Computed values

[PBEsol] C₃GeMoTi in P3m1, No. 156, lattice parameters set to TiMoSiC₃ values: wavenumber of the lowest-lying optical phonon at the Brillouin zone centre (negative if imaginary) = 58.34 cm⁻¹
[r2SCAN+D3(BJ)] Ga2SeS in P3m1, +1.5% uniaxial strain along [1-100]: wavenumber of the lowest-lying optical phonon at the Brillouin zone centre (negative if imaginary) = 19.70 cm⁻¹
[SevenNet-0 (machine-learned potential)] CoCu₂Ni₃Sn₂ in Fmmm, No. 69, at 3 gigapascals: wavenumber of the lowest-lying optical phonon at the Brillouin zone centre (negative if imaginary) = 43.19 cm⁻¹
[HSE06] Ru₃Ta in P6₃/mmc, No. 194: wavenumber of the lowest-lying optical phonon at the Brillouin zone centre (negative if imaginary) = 67.62 cm⁻¹